Compound	Case	Method	Remark	Result
aqueous cleavage of the Ge-H bond of GeH(GeH3)2-H (a cluster model of germanium) by HF with acetic acid	3 extra explicit H2O, [preassociated etchant] = 1 M, direct route, no adduct	ωB97M-V/SMD//B3LYP-D4	this method missed its lab check	electronic energy of the reactant complex relative to the isolated reactants -28.4 kJ/mol; electronic energy of the transition state relative to the separated reactants (Ge-F forms, Ge-H breaks and 5 H transfers) 86.5 kJ/mol; electronic energy of the post-reaction complex with respect to the separated reactants -25.6 kJ/mol
elementary step SiHF* → SiH* + F* over the silicon-terminated (021) facet of C49-phase TiSi2 (axis convention a < c < b)	-	RPBE//rev-vdW-DF2	not checked against measurements	energy change of the surface reaction, each species adsorbed on its own -0.12 eV